Calculated properties

- Hf3Ti4N7 (I4mm): PET-OMat-S (machine-learned potential) formation enthalpy -1.8 eV atom⁻¹
- Li6NbO8Ta (Pm): r²SCAN formation enthalpy -2.7 eV atom⁻¹
- MnTe4 (P4/mcc): r²SCAN (remark: not the ground state; doubtful: it relaxed to a cell whose proportions differ from the given one's by over 8%) formation enthalpy -0.1 eV atom⁻¹
- NiPt3Ta (C2/c): PBEsol formation enthalpy -0.5 eV atom⁻¹
- Cs2OsO2Cl4 (I4/mmm): r2SCAN+rVV10 formation enthalpy -1.6 eV atom⁻¹
- FeMn4Ni5 (C2/m): GAM (remark: doubtful: it includes the strain energy of another functional's geometry) formation enthalpy -0.2 eV atom⁻¹
- BiI3Zn3 (Pm): SevenNet-0 (machine-learned potential) formation enthalpy -0.5 eV atom⁻¹
- Ni8Ti3Zr (Immm): PBEsol formation enthalpy -0.4 eV atom⁻¹
- CrRh8 (I4/mmm): PBEsol formation enthalpy -0.1 eV atom⁻¹
- Ga4In2S3Te3 (Cm): r2SCAN+D3(BJ) formation enthalpy -0.6 eV atom⁻¹
- Co6Ge4SiSn (P6/mmm): PET-OMat-S (machine-learned potential) formation enthalpy -0.2 eV atom⁻¹
- C2GaGeTa4 (P-6m2): SevenNet-l3i5 (machine-learned potential) formation enthalpy -0.5 eV atom⁻¹
- AuBr4Rb2 (P4/mmm): PET-OMAD-S (machine-learned potential) formation enthalpy -1.2 eV atom⁻¹
- Co4GeNi3RuSi3 (Pm): PBEsol formation enthalpy -0.5 eV atom⁻¹
- A15 SiW3: MS2 formation enthalpy 0.0 eV atom⁻¹
- Br5ClHf2K2 (Amm2): MS-B86bl (remark: doubtful: it includes the strain energy of another functional's geometry) formation enthalpy -1.2 eV atom⁻¹
- ScCu5 (F-43m): MS-PBEl (remark: doubtful: it includes the strain energy of another functional's geometry) formation enthalpy -0.2 eV atom⁻¹
- Sc5ZrSb6 (C2/m): PET-MAD-S 1.6 (machine-learned potential) formation enthalpy -1.1 eV atom⁻¹
- Cd4HgSe5 (I-4m2): LDA (remark: doubtful: it includes the strain energy of another functional's geometry) formation enthalpy -0.4 eV atom⁻¹
- HgMgTe2 (C2/c): PBEsol+D3(BJ) (remark: doubtful: it includes the strain energy of another functional's geometry) formation enthalpy -0.3 eV atom⁻¹
- Ca6CuPdGa6Sn4 (P-62m): rMS-RPBEl (remark: doubtful: it includes the strain energy of another functional's geometry) formation enthalpy -0.5 eV atom⁻¹
- KSe4SiY (P2_1): MACE-MPA-0 (machine-learned potential) formation enthalpy -1.2 eV atom⁻¹
- Se6Sn5 (C2/m): PBEsol formation enthalpy -0.4 eV atom⁻¹
- MgZn3SeTe3 (Cm): BEEF-vdW (remark: doubtful: it includes the strain energy of another functional's geometry) formation enthalpy -0.6 eV atom⁻¹